With HSE06 ΔSCF on r2SCAN+rVV10 geometries, we obtain for an O atom (bonded to C, and to Si of the surface) of intact adsorbed butanal on dried amorphous SiO2, with strained, exposed Si and 1.4 free OH per nm² (coverage 0.69 per nm²) (remark: not checked against measurements; one small patch, and a learned potential made the glass; the surface is metastable, as it has a lower form; at best metastable, as a reacted form is lower; less sure, as electrons probably drifted into a level that the hole pulls down) a core-level O 1s binding-energy shift (relative to O bonded to C in gaseous butanal) of 2.43 eV. With DFT-r2SCAN, we obtain for a self-trapped hole center in the peroxide configuration (q = +2) in a low-density (5.24 g/cm³) a-InGaZnO4 model (charge +2, as a peroxide ion, with O bonded to Ga at 1.96 Å, Zn at 2.05 Å, and O bonded to Ga at 1.95 Å, Zn at 2.13 Å, Zn at 2.15 Å) (remark: a learned potential made the glass; the holes would rather be in the valence band) an interatomic distance in the O–O bond of 1.496 Å, an ω_max of the defect (harmonic, host fixed) of 828 cm⁻¹ and a Bader charge averaged over those O atoms of -0.72 e. Calculations on the aqueous cleavage of the Si-Si bond of SiH2(SiH3)-SiH3 (a cluster model of silicon) by water (helped by NH3) (3 further explicit waters, etchant at 1 mol/L, associative path) with DLPNO-CCSD(T)/CBS//B3LYP-D4 plus ωB97M-V/SMD solvation (remark: this method missed its lab check) yield a Gibbs energy change ΔG for forming the prereaction complex from the separated reactants at 25 °C of 32.3 kJ mol⁻¹, a Gibbs energy of activation Δ‡G for TS1 measured from the isolated reactants (formation of the Si-O bond, 25 °C) of 92.8 kJ mol⁻¹, a Gibbs free energy of the first intermediate (adduct) relative to the separated reactants at 25 °C of 87.1 kJ mol⁻¹, a ΔG_TS2 (Si-Si breaking, T = 25 °C, relative to the free reactants) of 100.4 kJ mol⁻¹, a free energy of intermediate 2, with the bond cleaved and a new group on the centre, relative to the isolated reactants at 25 °C of 86.1 kJ mol⁻¹ and a ΔG(TS3, H transfer) vs. separated reactants at 25 °C of 88.6 kJ mol⁻¹. With r2SCAN+rVV10//rev-vdW-DF2, we obtain for Si3H8 on Si/Ti-terminated Ti5Si3(0001) (remark: the same calculation in rev-vdW-DF2 missed its lab check on binding energies; run without spin, with rev-vdW-DF2's change with spin added; the program warned about an electronic state) a harmonic ΔG_ads at 200 °C, 10 Pa of -1.38 eV, a harmonic ΔG_ads at 300 °C, 10 Pa of -1.10 eV and a harmonic ΔG_ads at 400 °C, 10 Pa of -0.82 eV. Calculations on the reactant complex of the gas-phase reaction Ru(cymene) + Si(NH2)4 → RuH(NHSi(NH2)3)(cymene) (triplet; second reactant: a molecular model of an amino group; surface modeled: silicon nitride; cymene: p-cymene) with PW6B95-D3(BJ)//ωB97X-D3(BJ) (ωB97X-V for some structures) (remark: not checked against measurements) yield an enthalpy relative to the separated reactants at 298 K of -107.8 kJ mol⁻¹. With RPBE on r2SCAN geometries, we obtain for neutral V_W in hexagonal tungsten carbide (WC) (P-6m2) (chemical potentials bounded by the elemental phases or spontaneous vacancy formation, competing compounds not considered) (remark: not checked against measurements) an energy of formation at W-rich chemical potentials of 6.06 eV and an energy of formation at C-rich chemical potentials of 5.66 eV. With PBE0-D3(BJ)//ωB97X-D3(BJ), we obtain for the gas-phase dissociation Ru(CO)2(NH3) → Ru(CO)2 + NH3 (remark: not checked against measurements) a dissociation energy at 0 K of 1.42 eV. With RPBE, we obtain for atomic sulfur on the bare Co(0001) surface (adsorbate loading of 1.19 per nm²) a minimum S-Co distance between adsorbate S and surface Co of 2.21 Å. Calculations on the gas-phase reaction MgCp(NH2) → MgCp + NH2 with a collision-limit estimate on ωB97M-V//PBE0-D3(BJ) (remark: not checked against measurements) yield an upper bound on log10(k∞/s⁻¹) at 200 °C of -23.3, an upper bound on log10(k∞/s⁻¹) at 300 °C of -16.4 and an upper bound on log10(k∞/s⁻¹) at 400 °C of -11.5. Calculations on monoclinic (P21/c) Hf0.5Zr0.5O2 with Gd on 3.12% of the cation sites and Ta on 3.12% of the cation sites (stress-free, one quasi-random Hf15Zr15GdTaO64 cell) with DFT-PBEsol (remark: not checked against measurements) yield an average high-frequency dielectric constant ε_∞ of 5.15. Calculations on carbon substituting for oxygen together with added fluorine near the amorphous Al2O3/amorphous InGaZnO4 interface (in the amorphous InGaZnO4, 2.8 Å away from interface 1) with HISS (remark: one site in one model; includes a wider rearrangement of the stack; an unsure charge correction; the same calculation in HSE06 missed its lab check) yield a (+4/+3) charge transition level above the VBM of amorphous InGaZnO4 of 1.38 eV. Calculations on cyclo[CCHCHCHCHCH]* + O* → cyclo[CCCHCHCHCH]* + OH* on Ir(211) with r2SCAN+rVV10//rev-vdW-DF2 (remark: not checked against measurements) yield a ΔE_rxn (species adsorbed separately) of 0.37 eV. Calculations on one N2 molecule on free-standing monolayer h-BN with a ten-atom hole (two fused rings) whose 8 rim atoms each carry one H (the relaxed defect's two sides differ, and one is called the upper) with transition-state theory on r2SCAN+rVV10 (remark: not checked against measurements; rough, by a factor of ten or more; no tunnelling) yield a log10 of the permeation rate per pore in s⁻¹ from the gas at 1 bar and 25 °C of 2.4, a log10(A/s⁻¹) for barrier crossing through the sheet, per pore, from the gas at 1 bar and 25 °C of 5.8, a log10 of the permeation rate per pore in s⁻¹ from the gas at 1 bar and 400 °C of 4.8 and a log10(A/s⁻¹) for barrier crossing through the sheet, per pore, from the gas at 1 bar and 400 °C of 6.3. With DFT-HSE06, we obtain for a vacancy of Al next to a vacancy of O in θ-Al2O3 (C2/m) (charge +1, spin 1, on the Al site with 4 O at a mean 1.77 Å and the O site with 3 Al at a mean 1.83 Å, about C1 symmetry, nucleus: Al with 6 O at 1.85 to 1.99 Å, 1.89 Å from the atom with the most spin, mean of 2 alike) a quadrupole coupling constant C_Q(²⁷Al) of 3.42 MHz, an EFG asymmetry (V_xx − V_yy)/V_zz of 0.30, a site spin magnetisation (Voronoi-cell integration) of -0.005 electrons, an integrated s spin density inside the atomic PAW sphere of -0.003 electrons, an integrated p spin density inside the atomic PAW sphere of -0.005 electrons and a d contribution to the site's PAW-sphere spin magnetisation of -0.001 electrons. Calculations on IrTe2 (C2) (r2SCAN structure, axes b < a < c) with DFT-r2SCAN (remark: without dispersion, so weakly bound layers or chains may lie too far apart) yield a v_F (Fermi-surface average) of 5.76 ×10⁵ m/s. Calculations on the reaction Si-O + NH3 → Si-NH2 + H-O of one molecule with one Si-O bond in CH2-bridged OSG (SiCOH) with CH2 at 25% of the bridging sites (modeled as Si32C16O48H32) (one representative site, d(Si–O) = 1.62 Å, ∠Si–O–Si = 136°, attacked Si bound to 4 O, leaving O to 2 Si) with transition-state theory on r2SCAN+rVV10 (remark: not checked against measurements; the glass is a bond-switching model; may be several orders of magnitude too high; no tunnelling or back reaction) yield a base-10 logarithm of the unimolecular rate constant in s⁻¹ for reaction of the pre-reactive complex at 25 °C of -23.0 and a log₁₀ k_eff (effective rate per bond in s⁻¹, equilibrium with 1 bar gas, 25 °C) of -29.2. Calculations on the reaction [C5H7O2]* + MoO2Cl2 → Cl* + [C5H7O2]MoO2Cl at a full inhibitor layer of acetylacetone (enol) (bound by Hacac + NH2* → C5H7O2* + NH3; 3.4 per nm²), less one molecule per cell, on amorphous Si3N4 with 4.3 NH2 and 4.3 NH per nm² (1.16 nm² cell) with rev-vdW-DF2//r2SCAN+rVV10 (remark: not checked against measurements; its edge-sharing tetrahedra may be unusually reactive; one patch of a glass that a learned potential made; the slab has a lower form) yield an apparent barrier (transition state vs. separated reactants) of 1.72 eV, a ΔE‡ (from the adsorbed state) of 2.55 eV, a ΔE_r for forming the adsorbed products from the non-interacting reactants of 0.02 eV and a reaction energy from the separated reactants to the separated products of 0.01 eV. With harmonic transition-state theory on r2SCAN+rVV10//rev-vdW-DF2, we obtain for the surface step RhCl(PF3)2* + Al* → Rh(PF3)2* + AlCl* on the (211) face of rhodium (remark: the same calculation in rev-vdW-DF2 missed its lab check on barriers; the barrier may be far too high, as the path may not begin at the reactant's lowest pose; only an estimate, as no saddle converged; the slab's lower magnetic state isn't used) a log10 of the reverse rate constant in s⁻¹ at 300 °C, per site at unit coverages of 4.2. With DFT-r2SCAN, we obtain for F on O's site in amorphous In-Ga oxide (In:Ga = 2:1) (at an O site originally bonded to In at 2.12 Å, In at 2.15 Å, In at 2.24 Å, In at 2.26 Å) (remark: a learned potential made the glass; not checked against measurements; one site in one model; in a larger cell the conduction band may take its electrons) an E_CBM - E(+1/−1) of -1.26 eV. With r2SCAN on r2SCAN+rVV10 geometries, we obtain for a C atom (in C9H17HfN2O3; bonded to 2 H, N and O) of the adsorbed product of the step O-Hf(C5H5)(NMe2)2* + O3 → O-Hf(C5H5)(NMe2)(NMeCH2-OOOH)* (earlier: HfCp(NMe2)3 binds at O-H and loses NMe2 as HNMe2) on hydroxylated (-111) face of monoclinic-phase HfO2 bearing 2.3 terminal and 2.3 bridging OH groups per square nanometer (coverage = 0.76/nm2) (remark: the product may have lower forms) an atoms-in-molecules (AIM) charge on C in the ground state of 0.79 e, a C Bader charge (core-hole state, incl. hole charge) of -0.30 e and a Bader electrons gained by the adsorbate upon core-hole creation (overestimates the charge transfer) of 0.17. Calculations on an O atom (bonded to 1 Si at 1.67 Å, 1 Al at 1.95 Å and 1 Ga at 2.20 Å; 0.8 Å into the amorphous SiO2 from the interface at the metal face (0001) of Al0.25Ga0.75N) in a stack of SiO2 on polar Al0.25Ga0.75N surfaces with PBEsol ΔSCF on HSE06 geometries (remark: atoms' shifts narrowly missed their lab check; one small model of the interface) yield an O 1s core-level shift with respect to the mean binding energy in the a-SiO2 interior of -0.26 eV, an O 1s XPS shift (initial-state part, referenced to the average peak position inside the amorphous SiO2 film) of 0.86 eV and a final-state part of the O 1s CLS (vs. a-SiO2 interior mean) of -1.12 eV. Calculations on free-standing 2H-WSe2 monolayer with an adsorbed Li atom with r2SCAN+rVV10 (remark: depends on the cell's size; a carrier spreads over the cell; such values missed their lab check) yield an E(+1/0) - E_VBM of 1.30 eV, an E_CBM - E(+1/0) of 0.40 eV and a defect level ε(+1/0) with respect to the vacuum level of -4.04 eV. With transition-state theory on ωB97M-V//r2SCAN+rVV10, we obtain for the reaction C4H9S* + H2O → BuSH + OH* at a full inhibitor layer of butanethiol (bound by BuSH + OH* → C4H9S* + H2O; 4.1 per nm²) on W native oxide, modeled as a-WO3 with 4.1 OH/nm² (10 Pa gas pressure, 1.46 nm² cell) (remark: r2SCAN+rVV10 missed its lab check on layers' densities and losses; one patch of a glass that a learned potential made; with estimated vibrations) a −k_B d ln k_des/d(1/T) of the gaseous product at 250 °C of 0.45 eV and a log10 k in s⁻¹ for the product desorption step at 250 °C of 12.1. With PBEsol ΔSCF on r2SCAN+rVV10 geometries, we obtain for a C atom (bonded to H, N and C, and to Ru of the surface; one of 2 alike) of intact adsorbed imidazole on clean Ru(0001) surface (coverage = 0.99/nm2) (remark: not checked against measurements) a core-level C 1s binding-energy shift (relative to C bonded to H, C and N in gaseous imidazole, 1.37 and 1.37 Å from its heavy neighbours, after adding the adsorbate-free surface's work function) of -0.73 eV.